{"compound": "As2HfZr", "space_group": "P-3m1", "method": "r²SCAN", "Fermi-level density of states g(EF) in the presence of SOC [per eV per atom]": 0.30}
{"compound": "Sr2Rh4AgSn3", "space_group": "P-4m2", "method": "r²SCAN", "Fermi-level density of states g(EF) in the presence of SOC [per eV per atom]": 0.40}
{"compound": "Ir2PdAl3", "space_group": "P4/mmm", "method": "r²SCAN", "Fermi-level density of states g(EF) in the presence of SOC [per eV per atom]": 0.17}
{"compound": "Mo4Nb2W3", "space_group": "P-3m1", "method": "r²SCAN", "Fermi-level density of states g(EF) in the presence of SOC [per eV per atom]": 0.43}